| Compound | Symmetry | System | experiment | Method | Remark | Result |
|---|---|---|---|---|---|---|
| R-Nb₂O₅ | - | - | Nb2O5 (amorphous): static permittivity = 40 | r2SCAN+D3(BJ)-ATM | - | static εr 21.9 |
| Sr₂AlAsO₆ | Fm3̄m, No. 225 | +1% [111] uniaxial strain | - | GGA-PBEsol | - | lowest zone-centre optic mode frequency (negative when imaginary) 83.96 1/cm |
| brownmillerite-type Sr₂In₂O₅ | - | +2.4% biaxial (100) strain at constant perpendicular cell length | - | DFT-LDA | - | computed bandgap 0.90 eV |
| Ag₅Cu | Pmmm, No. 47 | - | - | HSE | - | lowest zone-centre optic mode frequency (negative when imaginary) 38.05 1/cm |
| ZrIrCoAl | F4̄3m, No. 216 | (001) biaxial strain, ε = +2.4% | - | HISS | without LO-TO splitting | highest optical phonon frequency at Γ 298 1/cm |
| Pd₂CuSn₄ | R3̄m, No. 166 | - | - | HSE | without LO-TO splitting | highest optical phonon frequency at Γ 210 1/cm |
| K₂NbSbO₆ | Fm3̄m, No. 225 | - | - | PET-OMAD-S (machine-learned potential) | - | VRH shear modulus G 110.7 GPa; Hill Young's modulus EH 271.7 GPa; elastic constant C11 364.3 GPa; elastic constant C12 67.13 GPa; elastic constant C44 90.75 GPa; ν (Hill average) 0.228 |
| α-NaAlO2 | R-3m | - | NaAlO2 (Pna21): formation enthalpy = -1133 kJ/mol (298 K) | GAM | - | ΔEf -2.03 eV per atom |